Calculated properties

HSE06 run on zirconium-doped tetragonal HfO2 (P42/nmc) at 75% cation substitution, dopants stacked in consecutive adjacent cation planes normal to the polar structure's b axis, supercell of Zr24Hf8O64, σij = 0 for all components (remark: not checked against measurements) finished: direction-averaged optical permittivity = 4.67